Calculated properties

crystal, symmetry, case, theory, remark, result
AlH(CH2CHCH2) on Al/Co-terminated CoAl(110), -, -, rev-vdW-DF2, -, nearest surface Co distance from adsorbate Al 2.27 Å; shortest adsorbate-surface Al-Al bond length 2.69 Å; nearest surface Co distance from adsorbate C 2.12 Å; nearest surface Al distance from adsorbate C 2.27 Å; nearest surface Co distance from adsorbate H 1.55 Å; maximum C-H bond length within the adsorbate 1.18 Å
"polar orthorhombic (Pca21) HfO2 with Gd on 12.5% of the cation sites, Ge on 6.25% of the cation sites and compensating vacancies on 3.12% of the O sites", -, "stress-free, one quasi-random Hf26Gd4Ge2O62 cell", GGA-PBEsol, not checked against measurements, orientationally averaged ε∞ 4.98
aqueous cleavage of the Si-H bond of SiH(SiH3)2-H (a cluster model of silicon) by water (helped by ethylenediamine), -, "3 extra explicit H2O, [etchant] = 1 M, associative pathway", ωB97M-V/SMD//B3LYP-D4, this method missed its lab check, "in vacuo electronic energy contribution to the free energy of activation at 25 °C 63.6 kJ/mol; ΔΔG‡_solv (continuum model, 25 °C) -22.3 kJ/mol; ΔZPE term of the free-energy barrier ΔG‡ at 25 °C -5.8 kJ/mol; ΔH‡_thermal (25 °C, excl. ZPE) 0.4 kJ/mol; −TΔS‡ at 25 °C 49.4 kJ/mol"
α-quartz SiO2, P3221, "B on Si's site next to interstitial H, charge -1, spin 1/2, about C1 symmetry, nucleus: O with 2 Si at 1.61 Å, 2.43 Å from the atom with the most spin", HSE, this charge is never the stable one, isotropic ¹⁷O HFCC -12.7 MHz; anisotropic ¹⁷O hyperfine coupling constant b (A∥ = a + 2b) -3.61 MHz; CQ(¹⁷O) -5.46 MHz; asymmetry parameter η 0.19; Voronoi spin population of the atom 0.020 electrons; l = 0 projected spin population in the atom's PAW sphere 0.002 electrons